crystal; symmetry; system; method; result
CuFeSb; -; (100) film, about 8 Å thick, with Au for the outermost Cu; r2SCAN; "DOS within ~0.2 eV of EF 0.471 states/eV per atom; spin polarisation near the Fermi level -13.89 %; maximum local spin moment 2.851 μ_B"
Pt4Ni3Al2; C2/m; neutral Al-on-Ni antisite (next to 3 Al, 3 Ni and 6 Pt), 36-atom cell, from the pure elements; r2SCAN; E_form -1.64 eV